DFT results

LDA run on WReS2Se2 (space group P3m1) finished: electronic DOS in a window of about ±0.2 eV centered on the Fermi energy = 0.499 states/eV per atom
PBEsol run on Co4B3 (space group C2/c), -1.5% uniaxial strain along [010] finished: net magnetization = 0.15 μB per atom
PBEsol run on Ga5ScN6 (space group R3) (remark: without LO-TO splitting) finished: maximum zone-center phonon frequency (no LO-TO splitting) = 674 cm^-1
PBEsol run on Cr2F3Cl3, 2D sheet, uniaxial strain of +2.4% in the sheet plane, transverse to the shortest primitive vector finished: net magnetization = 0.75 μB per atom
PBE+D3(BJ) run on ordered NbS1.5Se0.5 (space group Pm, monoclinic) (remark: doubtful) finished: electronic DOS in a window of about ±0.4 eV centered on the Fermi energy = 0.671 states/eV per atom
LDA run on Cs2NaCrF6 (space group Fm-3m) finished: net magnetization = 0.30 μB per atom
PBEsol run on Ni3Au3Sn2 (space group R-3m, rhombohedral) finished: electronic DOS in a window of about ±0.2 eV centered on the Fermi energy = 0.463 states/eV per atom
LDA run on Ba2BiTaO6 (space group P4/mmm, tetragonal), at 8 GPa finished: mean atomic volume = 14.6 Å3/atom
PET-MAD-S 1.6 (machine-learned potential) run on BaAlGe (space group P-6m2) finished: C44 = 33.83 GPa, Poisson's ratio from the Hill-averaged bulk and shear moduli = 0.213, polycrystalline longitudinal sound velocity = 4.620 km/s, polycrystalline shear wave velocity = 2.790 km/s, θ_D from elastic constants = 301.3 K
MACE-MPA-0 (machine-learned potential) run on Na3TaO8 (space group I-42m, tetragonal) (remark: doubtful: it relaxed to a cell whose proportions differ from the given one's by over 8%) finished: lowest zone-center optical phonon frequency (negative if imaginary) = 30.16 cm^-1
PBEsol run on KInH2S2 (space group Pm, monoclinic) finished: average first-shell bond length around the S site = 1.365 Å
SevenNet-l3i5 (machine-learned potential) run on HfO2 (space group Pca21, orthorhombic), (001) in-plane biaxial strain of +1.2% finished: elastic strain energy = 4.318 meV/atom, average in-plane stress (σ_xx + σ_yy)/2 (tensile > 0) = 4.932 GPa